{"formula": "CsFe₂S₃", "sg": "Cmcm, no. 63", "xc": "r2SCAN with spin–orbit coupling", "magnetic anisotropy constant K [MJ/m³]": 0.096, "magnetocrystalline energy [meV per magnetic atom]": 0.044}
{"formula": "CaMn6AlGe5", "sg": "Cm", "xc": "r²SCAN", "unsigned quadrupole coupling constant (QCC) of Al [MHz]": 7.05, "highest nuclear quadrupole resonance frequency of aluminum [MHz]": 2.10}